formula  space group  case  theory  remark  result
EuRu₂P₂  I4/mmm  -  r²SCAN  -  max. atomic moment 6.78 μ_B; saturation magnetic polarisation J_s 0.92 T; Fermi-level spin polarization magnitude 38 %; energy gain of the FM state over the most stable alternative spin configuration 10 meV per magnetic atom
CePrF₆  P321  -  r²SCAN  4f moments left out; the magnetic order is undecided  max. atomic moment 0.95 μ_B; saturation magnetic polarisation J_s 0.11 T; energy gain of the FM state over the most stable alternative spin configuration 0.0 meV per magnetic atom
Cu9Al  Pbcm  -  GGA-PBEsol  -  mass density 8.51 g/cc; formation energy with respect to competing phases 66 meV per atom; N(E_F) 0.30 per eV per atom
Mg₃₁HgSe₃₁  P4mm  -  r2SCAN+rVV10  -  total magnetic moment per atom 0.00 μB per atom
TiMoCoSi₂  Imm2  -  r²SCAN  -  shear modulus μ 127 GPa; tensile modulus 317 GPa
Ba₂Fe₂OSe₂F₂  I4/mmm  -  r²SCAN  -  shear modulus μ 36 GPa; tensile modulus 92 GPa
Gd₈MnGa₇O₂₄  P2₁/c  -  r²SCAN  -  atomic volume 11.3 Å³/atom
AlCr₂O₆  P4₂/mnm  -  r²SCAN  -  K_0 239 GPa
CuIn₃₁P₃₁At  R3m  -  r2SCAN+rVV10  -  formation energy from the elements -0.33 eV/atom
Li₂MgB₄C₄ (100)  P2/c  atoms: as cut  r2SCAN+rVV10  -  E_vac − E_VBM (semilocal DFT) 2.88 eV; semi-local DFT electron affinity (EA) 1.60 eV
MgTiTa2N4  P-3m1  -  r²SCAN  -  K_0 283 GPa
Y8O10(O2)F2  C2/m  -  r²SCAN  -  shear modulus μ 57 GPa; tensile modulus 151 GPa
Pb₇Hf₃O₂₀ (010)  P2/c  -  r²SCAN  -  specific surface energy 1.15 J/m^2
YSi (yttrium monosilicide)  Fm3̄m  (331) facet  r2SCAN+rVV10  -  E_vac − E_F 3.31 eV
Li2HgSn2F12  P312  -  evGW0  -  computed VBM–CBM gap 7.56 eV
NiAs-type PtBi  P63/mmc  -  r2SCAN+rVV10  -  total magnetic moment per atom 0.00 μB per atom